harmonic transition-state theory on r2SCAN+rVV10//rev-vdW-DF2 gives H2O* → OH* + H* on Mo(110) already carrying 10.7 × 10¹⁴ F adatoms/cm² (1.12 nm² cell) (remark: the same calculation in rev-vdW-DF2 missed its lab check on clean surfaces' barriers; the layer has a lower arrangement that the search missed; the barrier may be too high, as the path starts above the reactants' lowest state) a log10 of the forward rate constant in s⁻¹ (200 °C) of 5.2, a log10 of the forward rate constant in s⁻¹ (300 °C) of 6.6, a log10 of the forward rate constant in s⁻¹ (400 °C) of 7.6 and a log10 of the backward rate constant in s⁻¹ (300 °C, per site at unit coverages) of -3.4. harmonic transition-state theory on optB88-vdW//rev-vdW-DF2 predicts that the reaction SiHF* → SiH* + F* on Ru(0001) (remark: the same calculation in rev-vdW-DF2 missed its lab check on barriers; a bond is so stretched that an adsorbate may be little more than its pieces; the barrier may be far too high, as the path may not begin at the reactant's lowest pose) has a log10 of the forward rate constant in s⁻¹ (200 °C) of -2.6, a log10 of the forward rate constant in s⁻¹ (300 °C) of 0.1 and a log10 of the forward rate constant in s⁻¹ (400 °C) of 2.0.